a-InGaZnO4 (cooling rate 3 K/ps), Ga atom (bonded to 4 O; to 5 O without the defect; 3.88 Å from the defect) at interstitial H (charge +1; as a hydroxyl; nearest metals Zn at 2.3 Å, Ga at 2.4 Å, In at 2.5 Å, In at 2.8 Å and Zn at 3.0 Å) | HSE06 on r²SCAN geometries (remark: such values missed their lab check; a learned potential made the glass; includes a lasting rearrangement of the glass) | ⁷¹Ga quadrupolar coupling constant C_Q: 21.4 MHz
glassy Ga2O3, Ga atom (bonded to 5 O; to 4 O without the defect; 2.56 Å from the defect) at interstitial H (charge -1; as a hydroxyl; nearest metals Ga at 2.6 Å, Ga at 2.6 Å, Ga at 2.8 Å, Ga at 2.9 Å and Ga at 3.1 Å) | LAK on r²SCAN geometries (remark: such values missed their lab check; a learned potential made the glass; metals trap two of the electrons, and in HSE06 such forms are almost never as stable as charge +1; includes a lasting rearrangement of the glass) | ⁷¹Ga quadrupolar coupling constant C_Q: -16.6 MHz
amorphous In-Ga-O with In:Ga = 1:1, Ga atom (bonded to 6 O at 1.93 to 2.08 Å), pristine, quenched model 1 | HSE06 on r²SCAN geometries (remark: such values missed their lab check; a learned potential made the glass) | ⁷¹Ga quadrupolar coupling constant C_Q: -14.4 MHz
non-crystalline In–Ga–Zn oxide with [In]:[Ga]:[Zn] = 2:2:1, Ga atom (bonded to 4 O; 2.69 Å from the defect) at interstitial H (charge +1; as a hydroxyl; nearest metals Ga at 2.4 Å, In at 2.5 Å, Ga at 2.7 Å, Ga at 2.8 Å and In at 3.2 Å) | LAK on r²SCAN geometries (remark: such values missed their lab check; a learned potential made the glass) | ⁷¹Ga quadrupolar coupling constant C_Q: 12.1 MHz
non-crystalline In–Ga–Zn oxide with [In]:[Ga]:[Zn] = 2:1:1, Ga atom (bonded to 4 O; 2.71 Å from the defect) at interstitial H (charge +1; as a hydroxyl; nearest metals Zn at 2.4 Å, In at 2.6 Å, Zn at 2.6 Å, Ga at 2.7 Å and In at 2.8 Å) | LAK on r²SCAN geometries (remark: such values missed their lab check; a learned potential made the glass; includes a lasting rearrangement of the glass; the sign means little, as η is near 1) | ⁷¹Ga quadrupolar coupling constant C_Q: -9.5 MHz
amorphous In-Ga-Zn oxide (In:Ga:Zn = 3:1:2), Ga atom (bonded to 4 O at 1.82 to 1.94 Å), defect-free, quenched sample 4 | r²SCAN with semicore states (remark: such values missed their lab check; a learned potential made the glass) | ⁷¹Ga quadrupolar coupling constant C_Q: 21.8 MHz
non-crystalline In–Ga–Zn oxide with [In]:[Ga]:[Zn] = 1:3:2, Ga atom (bonded to 4 O; 3.17 Å from the defect) at an O vacancy holding one H (charge -1; as H on metal; the missing O was bonded to 2 In and 1 Ga; nearest metals Ga at 1.8 Å, In at 1.8 Å, In at 2.0 Å, Ga at 3.2 Å and Ga at 3.2 Å) | LAK on r²SCAN geometries (remark: such values missed their lab check; a learned potential made the glass; it may ionize in a larger cell; metals trap two of the electrons, and in HSE06 such forms are almost never as stable as charge +1) | ⁷¹Ga quadrupolar coupling constant C_Q: 25.7 MHz